First-principles data

crystal; space group; functional; result; expt.
Cu2 Gd1 O2 Se2 Y1; P4mm; r²SCAN; VB1–VB2 splitting in the spin channel of the VBM 0.00 eV; -
Mn1 O6 Pd1 Sr2; R-3; r²SCAN+U; mean atomic volume 11.7 Å^3/atom; -
Fe3 Y1; P63/mmc; r²SCAN; "μ_0M 1.20 T; DOS spin polarization at E_F -52 %"; Fe3 Y1 (R-3m): saturation moment per atom = 1.25 μB
N10 Si7 Sr1; Pc; r²SCAN; "B/G 1.59; longitudinal sound velocity 9.56 km s⁻¹; transverse elastic wave velocity v_t 5.59 km s⁻¹; average acoustic velocity 6.20 km s⁻¹; θ_Debye 811 K; theoretical minimum κ_L 2.2 W/(m K)"; -
Ag3 Al2 Au4; C2/m; r²SCAN; "CIE 1976 lightness 88; a* coordinate in CIELAB color space 0.00; b* coordinate in CIELAB colour space 9; chroma C* 9"; -
As5 Ge1 Y6; C2/m; r²SCAN; "avg. Bader charge (Y) 1.80 e; avg. Bader charge (Ge) -1.81 e; avg. Bader charge (As) -1.79 e"; -
K1 Se8 V5; Cm; r²SCAN; "energy above hull (E_hull) 0.0 meV per atom; cohesion energy 4.25 eV atom⁻¹; ρ_calc 5.14 g/cm^3"; -
La2 Ni2 Zn1; C2/c; r²SCAN; "ε″ (interband, 3 eV) 14; ε″ (interband, 5 eV) 5.1"; -
Ca1 Ni4 P3; P4/mmm; r²SCAN; "absorption cross section per unit volume of a small sphere in water from 400 to 700 nm 20 μm²/μm³; absorption cross section per unit volume of a small sphere in water from 700 to 1350 nm 8.8 μm²/μm³"; -
Bi6 Sn1 Te10; R-3m; r²SCAN+rVV10 shifted to the HSE06 gap; "RI at 589 nm (polarization ⊥ c) 6.70; n_c(589 nm) 6.84"; -
O7 Re2; P212121; r²SCAN+rVV10 shifted to the HSE06 gap; "RI (long-wavelength limit) 2.19; optical permittivity ε_opt 4.78; RI at 589 nm 2.27; static electronic birefringence 0.095; Δn(589 nm) 0.109; Abbe number V_d 20"; -
Hf1 Mg2 Rh4 Ti1; P4/mmm; r²SCAN; "reflectance trough wavelength 570 nm; reflectance at the dip 33 %"; -